Simulation summary

Calculations on the product complex (PC) for the ligand exchange TiBr₄(g) + In(CH₃)₃(g) → Ti(CH₃)Br₃(g) + In(CH₃)₂Br(g) (in the singlet electronic state) with ωB97X-D3(BJ) yield a S − S(separated reactants) at 298 K and 1 bar of -162.8 J/(mol K), a r_Br–In (extra reactant–reactant bond) of 2.69 Å, a Mayer bond index of the additional Br–In bond joining the two reactants of 0.44 and an overall charge on the first reactant's atoms by Hirshfeld (stockholder) partitioning of -0.18 e.